reaction Ir(MeCp)(cod)* → Ir(cyclo[C(CH2)CHCHCHCH])(cod)* + H* on Ir(211) precovered with 5.5 H per nm², 1.82 nm² cell, cod: 1,5-cyclooctadiene | harmonic transition-state theory on optB88-vdW//rev-vdW-DF2 (remark: the same calculation in rev-vdW-DF2 missed its lab check on clean surfaces' barriers; an adsorbate's ring lies on the surface, and has nearly left its metal; the barrier may be far too high, as the path may not begin at the reactant's lowest pose; may be too fast, as any rise to the separated fragments isn't counted) | log10 of the forward rate constant in s⁻¹ (200 °C): 3.4 | log10 of the forward rate constant in s⁻¹ (300 °C): 4.9 | log10 of the forward rate constant in s⁻¹ (400 °C): 6.0
CH<sub>3</sub>CH(CH<sub>3</sub>)OH* decomposition to CH<sub>3</sub>CH(CH<sub>2</sub>)OH* and H* on the (0001) face of ruthenium carrying 2.5 acetylacetonate groups per square nanometer, 1.59 nm² cell, acac: acetylacetonate | harmonic transition-state theory on r2SCAN+rVV10//rev-vdW-DF2 (remark: the same calculation in rev-vdW-DF2 missed its lab check on clean surfaces' barriers; may be too fast, as any rise to the separated fragments isn't counted) | log10 of the forward rate constant in s⁻¹ (200 °C): 5.4 | log10 of the forward rate constant in s⁻¹ (300 °C): 6.7 | log10 of the forward rate constant in s⁻¹ (400 °C): 7.6